When Zr3C2N [I4/mmm, tetragonal] is calculated with r²SCAN, the mean Bader atomic volume of zirconium is 11.4 Å^3, the mean Bader atomic volume of carbon is 14.5 Å^3 and the mean Bader atomic volume of nitrogen is 13.2 Å^3.
When Ca2Cu3ZnSi4 [P-4m2, tetragonal] is calculated with r²SCAN, the mean Bader atomic volume of calcium is 12.9 Å^3, the mean Bader atomic volume of copper is 15.6 Å^3, the mean Bader atomic volume of zinc is 14.7 Å^3 and the mean Bader atomic volume of silicon is 18.8 Å^3.
When Cs5AgO [C2/c, monoclinic] is calculated with r²SCAN, the mean Bader atomic volume of cesium is 65.5 Å^3, the mean Bader atomic volume of silver is 66.9 Å^3 and the mean Bader atomic volume of oxygen is 21.2 Å^3.
When Pt6InAs [P4/mmm] is calculated with r²SCAN, the mean Bader atomic volume of platinum is 16.8 Å^3, the mean Bader atomic volume of indium is 12.8 Å^3 and the mean Bader atomic volume of arsenic is 13.6 Å^3.
We ran r²SCAN on SrMgAu [Pnma, orthorhombic] and found that its mean Bader atomic volume of strontium is 20.8 Å^3, its mean Bader atomic volume of magnesium is 10.7 Å^3 and its mean Bader atomic volume of gold is 47.4 Å^3.
When ordered Cs0.25Rb0.5K0.25Au [R-3m, rhombohedral] is calculated with r²SCAN, the mean Bader atomic volume of cesium is 34.5 Å^3, the mean Bader atomic volume of rubidium is 26.9 Å^3, the mean Bader atomic volume of potassium is 21.7 Å^3 and the mean Bader atomic volume of gold is 41.6 Å^3.
We ran r²SCAN+rVV10 on Rb3LaCl6 [R-3, rhombohedral] and found that its mean Bader atomic volume of rubidium is 28.7 Å^3, its mean Bader atomic volume of lanthanum is 20.6 Å^3 and its mean Bader atomic volume of chlorine is 37.8 Å^3.
When CrRh2Zn [Fm-3m] is calculated with r²SCAN, the mean Bader atomic volume of chromium is 9.8 Å^3, the mean Bader atomic volume of rhodium is 16.6 Å^3 and the mean Bader atomic volume of zinc is 10.6 Å^3.
When C32H24N6O2 [P-1, triclinic] is calculated with r²SCAN+rVV10, the mean Bader atomic volume of carbon is 9.8 Å^3, the mean Bader atomic volume of hydrogen is 6.1 Å^3, the mean Bader atomic volume of oxygen is 13.9 Å^3 and the mean Bader atomic volume of nitrogen is 15.8 Å^3.
When C30H26N4S4 [P-1] is calculated with r²SCAN+rVV10, the mean Bader atomic volume of carbon is 10.3 Å^3, the mean Bader atomic volume of hydrogen is 6.0 Å^3, the mean Bader atomic volume of nitrogen is 14.8 Å^3 and the mean Bader atomic volume of sulfur is 25.5 Å^3.
We ran r²SCAN on LaNi6As4 [P-6m2, hexagonal] and found that its mean Bader atomic volume of lanthanum is 19.1 Å^3, its mean Bader atomic volume of nickel is 11.7 Å^3 and its mean Bader atomic volume of arsenic is 16.7 Å^3.
We ran r²SCAN+rVV10 on Sr2Y3Te6 [C2/m, monoclinic] and found that its mean Bader atomic volume of strontium is 20.2 Å^3, its mean Bader atomic volume of yttrium is 16.8 Å^3 and its mean Bader atomic volume of tellurium is 48.1 Å^3.
We ran r²SCAN+rVV10 on ordered Cs0.5Na0.5MgAs [P4mm, tetragonal] and found that its mean Bader atomic volume of cesium is 43.0 Å^3, its mean Bader atomic volume of sodium is 12.7 Å^3, its mean Bader atomic volume of magnesium is 6.8 Å^3 and its mean Bader atomic volume of arsenic is 51.0 Å^3.
We ran r²SCAN on CaMgO2 [Pmmn, orthorhombic] and found that its mean Bader atomic volume of calcium is 10.9 Å^3, its mean Bader atomic volume of magnesium is 4.9 Å^3 and its mean Bader atomic volume of oxygen is 15.2 Å^3.
When VNi2Ir2 [C2/m, monoclinic] is calculated with r²SCAN, the mean Bader atomic volume of vanadium is 8.7 Å^3, the mean Bader atomic volume of nickel is 10.5 Å^3 and the mean Bader atomic volume of iridium is 16.4 Å^3.
We ran r²SCAN+U+rVV10 on Na4FeI6F [F-43m, cubic] and found that its mean Bader atomic volume of sodium is 10.8 Å^3, its mean Bader atomic volume of iron is 12.3 Å^3, its mean Bader atomic volume of iodine is 56.1 Å^3 and its mean Bader atomic volume of fluorine is 22.9 Å^3.